non-crystalline InGaZnO4 formed by cooling at 3 kelvin per picosecond, Zn atom (with a share of the trapped electrons; neighbours O at 1.94, 2.06 and 2.15 Å; nearest metal Ga at 2.44 Å; 1.74 Å from the defect) at an O vacancy (charge 0; the missing O was bonded to 1 In, 1 Ga and 2 Zn; nearest metals Zn at 1.7 Å, Ga at 1.8 Å, Zn at 2.3 Å, In at 2.4 Å and Zn at 2.9 Å) by HSE06 ΔSCF on r2SCAN geometries (remark: not checked against measurements; a learned potential made the glass) -> Zn 2p XPS binding energy shift vs. the mean over Zn atoms in the defect-free film 0.15 eV